First-principles data

ordered Ta$_{2}$Se$_{0.5}$S$_{0.5}$ in P4/nmm, tetragonal | rev-vdW-DF2 | formation energy per atom: -0.54 eV per atom
Mg$_{2}$O$_{8}$SrV$_{2}$ in I4$_{1}$cd, tetragonal | r2SCAN | formation energy per atom: -2.94 eV per atom